DFT results

DFT (PBEsol) run on Zn2SeTe (R3m), R3m order with 50% unlike pairs finished: relative energy taking the R3m atomic ordering with 25% unlike-species pairs as zero = 1.773 meV atom⁻¹